Simulation summary

With revTPSS, we obtain for InSr₃O (Pm-3m) (-2% equibiaxial strain in (001)) a near-Fermi-level density of states (DOS, window half-width ≈ 0.2 eV) of 0.865 states/eV per atom and a mean biaxial stress (tension positive) of -1.002 GPa.
With r2SCAN, we obtain for Sn₃SSe₃Te₂ (P3m1) (using the Zr₃SSe₃Te₂ cell parameters) a near-Fermi-level density of states (DOS, window half-width ≈ 0.2 eV) of 0.220 states/eV per atom.
With MS-PBEl, we obtain for Hf₃Ti₂CN₄ (P-6m2) a near-Fermi-level density of states (DOS, window half-width ≈ 0.2 eV) of 0.729 states/eV per atom.
With r²SCAN+D3(BJ)+SOC, we obtain for WKCs₂F₆ (Fm-3m) a near-Fermi-level density of states (DOS, window half-width ≈ 0.2 eV) of 1.075 states/eV per atom.
Calculations on fluorite-type In₂Au with r²SCAN+SOC yield a near-Fermi-level density of states (DOS, window half-width ≈ 0.2 eV) of 0.327 states/eV per atom and a Fermi velocity averaged over the Fermi surface of 11.52 10⁵ m/s.
With HSE06, we obtain for PdMoZr₂ (Fm-3m) a near-Fermi-level density of states (DOS, window half-width ≈ 0.2 eV) of 0.354 states/eV per atom.
With r2SCAN, we obtain for SrPdP (I41md) (-1.5% uniaxial strain along [100], other dimensions held) a near-Fermi-level density of states (DOS, window half-width ≈ 0.2 eV) of 0.410 states/eV per atom, a total energy per atom referenced to zero strain of 1.925 meV atom⁻¹ and a uniaxial tensile stress (negative in compression) of -1.904 GPa.
Calculations on WNb (Cmme) with LAK yield a near-Fermi-level density of states (DOS, window half-width ≈ 0.2 eV) of 0.681 states/eV per atom and a Fermi velocity averaged over the Fermi surface of 5.722 10⁵ m/s.